Simulation summary

optB88-vdW//rev-vdW-DF2 run on the reaction RhCl(PF3)2* → Rh(PF3)2* + Cl* on Rh(111) precovered with 6.4 Cl per nm², 1.57 nm² cell (remark: the same calculation in rev-vdW-DF2 missed its lab check on clean surfaces' barriers) finished: activation energy from the adsorbed reactant = 0.45 eV, ΔETS relative to the clean surface (gas-phase reference for both) = 1.64 eV
r2SCAN+rVV10 run on bare (110) face of tungsten, reaction [C2H3O2]* + HfCpCl3 → Cl* + [C2H3O2]Hf(C5H5)Cl2* (HfCpCl3 = trichloro(cyclopentadienyl)hafnium) at a full inhibitor layer of acetic acid (bound by AcOH → C2H3O2* + ½ H2; 7.4 per nm²), 1.48 nm² cell (remark: not checked against measurements; from a constrained structure, not a true saddle) finished: apparent barrier (transition state vs. separated reactants) = 3.90 eV, activation barrier from the adsorbed state = 4.48 eV
r2SCAN+rVV10 run on one Bi atom on free-standing monolayer 1H-MoS2 with a vacancy of one Mo and three of its S neighbours (cut from the upper face) (remark: this method missed its lab check) finished: adsorption energy at the most stable site, relative to the isolated atom (positive = bound) = 2.37 eV, penetration transition-state energy vs. free atom = -0.70 eV, E_f at the lowest-energy site (μ_Bi = bulk Bi) = 0.17 eV, energy relative to bulk Bi at the transition state for passing through = 1.85 eV, most favourable site energy, adatom on the perfect sheet taken as zero = -2.05 eV, transition-state energy for passing through the sheet, relative to an adatom on the pristine sheet = -0.37 eV
HSE06 on r2SCAN geometries run on InGaZnO4 with an amorphous structure, O atom (bonded to 2 In, 1 Ga and 1 Zn; 2.95 Å from the defect) at an O vacancy (charge 0; the missing O was bonded to 2 In and 2 Ga; nearest metals In at 1.6 Å, Ga at 2.0 Å, Ga at 2.4 Å, In at 2.6 Å and Zn at 2.9 Å) (remark: such values missed their lab check; a learned potential made the glass) finished: ¹⁷O quadrupole coupling constant (C_Q) = 1.91 MHz
r²SCAN run on Si, substitutional C atom neighboring an interstitial F atom, charge -1, Cs but nearly C2v symmetry, atom: the defect's F, with 2 Si as neighbours finished: on-site force constant along the stiffest axis (all other atoms fixed) = 7.69 eV/Å², on-site force constant along the intermediate principal axis (all other atoms fixed) = 4.52 eV/Å², on-site force constant along the softest direction (all other atoms fixed) = 4.40 eV/Å²
rev-vdW-DF2//r2SCAN+rVV10 run on bare (111) face of copper, RuO4 adsorbed on a full inhibitor layer of iodoethane (bound by EtI → C2H5* + I*; 2.7 per nm²), less one molecule per cell,, 1.48 nm² cell (remark: not checked against measurements) finished: non-dissociative adsorption energy (negative if bound) = -2.74 eV
r2SCAN + spin-orbit coupling run on Pt3Ga (I4/mcm), r2SCAN structure (remark: the lattice has imaginary phonons at 295 K in one or more functionals) finished: average Fermi velocity = 3.93 ×10⁵ m/s
PBE0-D3(BJ) run on gas-phase reaction SbH2(OtBu) → SbH2 + OtBu (remark: not checked against measurements) finished: bond dissociation enthalpy (BDE) at 298 K = 254.7 kJ mol⁻¹, molar reaction entropy Δ_rS_m at 298 K and 1 bar = 166 J/(mol K)
HSE06//r2SCAN+rVV10 run on rearranged form of amorphous Si3N4 with F and NH, after replacing 0.9 N per nm² by 3 F each, reaction N(surface) + 3 HF(g) → 3 F(surface) + NH3(g), 1.16 nm² cell (remark: not checked against measurements; its edge-sharing tetrahedra may be unusually reactive; one patch of a glass that a learned potential made) finished: average reaction energy from zero to this coverage = -4.23 eV
ωB97M-V/SMD//B3LYP-D4 run on aqueous cleavage of the Si-O bond of Si(OH)2-O in the ring Si(OH)2O(SiH2O)4 (a cluster model of SiO2) by water (helped by H3PO4), 3 further explicit waters, etchant at 1 mol/L, an alternative to the lowest path found, associative path (remark: this method missed its lab check) finished: overall free-energy barrier ΔG‡ (25 °C, largest climb from the reactants or any earlier minimum) = 91.1 kJ mol⁻¹
CCSD(T)//ωB97X-D3(BJ) run on dissociative electron capture by gaseous PbOF to give PbF + O⁻ (remark: not checked against measurements) finished: thermochemical threshold at 0 K = 1.28 eV
r2SCAN on r2SCAN+rVV10 geometries run on α-cristobalite SiO2(101) with 4.9 single silanols per nm², N atom (in C6H17N2OZr; bonded to 2 C and Zr; one of 2 alike) of the adsorbed product of the step O-Zr(NEtMe)3* + H2O → O-Zr(NEtMe)2(OH)* + HNEtMe (earlier: Zr(NEtMe)4 binds at O-H and loses NEtMe as HNEtMe), coverage 0.61 per nm² (remark: the product may have lower forms) finished: ground-state Bader charge of N = -1.29 e, Bader charge of N with the core hole (hole charge included) = -1.21 e, Bader electrons gained by the adsorbate upon core-hole creation (overestimates the charge transfer) = 0.12, initial-state N 1s CLS range over like atoms (max − min) = 0.20 eV
rev-vdW-DF2 on r2SCAN+rVV10 geometries run on isolated Ca atom on a suspended pristine InSe monolayer (remark: not checked against measurements; may not be converged; a trap on the path costs more to leave) finished: out-of-plane migration barrier through the layer from the landing site = 0.79 eV
harmonic transition-state theory on rev-vdW-DF2 run on elementary step SiF4* → SiF3* + F* on Si-terminated MoSi2(112) (tetragonal phase) at an initial F* coverage of 14.5 nm⁻², 1.24 nm² cell (remark: this method missed its lab check on clean surfaces' barriers; the surface itself rearranges; the layer rearranges into a lower form than its reference; the layer has a lower arrangement that the search missed; counts from the reactant's rearranged layer; the top may be too high, as its layer is in a higher form than the reactant's; may include a further rebuilding of the surface; only an estimate, as no saddle converged) finished: log10 of the rate constant of the forward reaction in s⁻¹ at 200 °C = -24.8, log10 of the rate constant of the forward reaction in s⁻¹ at 300 °C = -18.7, log10 of the rate constant of the forward reaction in s⁻¹ at 400 °C = -14.3
r²SCAN run on amorphous oxide with a metal composition of In:Ga:Zn = 1:1:2, O atom (bonded to 1 In, 1 Ga and 1 Zn; 3.76 Å from the defect) at interstitial H (charge -1; as a hydroxyl; nearest metals In at 2.5 Å, In at 2.6 Å, In at 2.8 Å, Zn at 2.8 Å and Ga at 3.0 Å) (remark: not checked against measurements; a learned potential made the glass; metals trap two of the electrons, and in HSE06 such forms are almost never as stable as charge +1; includes a lasting rearrangement of the glass; without the cell's charged background, about 0.2 eV higher per unit of positive charge; with the core hole its sign may differ) finished: O 1s binding energy shift in the initial-state approximation, relative to the O mean in the pristine film = -0.34 eV, initial-state O 1s core-level shift (CLS) from the same atom's binding energy in the pristine structure = 0.09 eV
LC-ωPBE-D3(BJ)/SMD//B3LYP-D4 run on aqueous-phase peracetic acid oxidation of the Ge-Si bond in a Ge(SiH3)2F-SiH3 cluster representing SiGe, 3 further explicit waters, etchant at 1 mol/L, multistep oxidation (remark: this method missed its lab check; ωB97M-V's barriers for Ge and SiGe are far above those from measured etch rates) finished: overall free-energy barrier ΔG‡ (25 °C, largest climb from the reactants or any earlier minimum) = 103.6 kJ mol⁻¹, log₁₀(k_TST/s⁻¹) per bond (25 °C, [etchant] = 1 M) = -5.4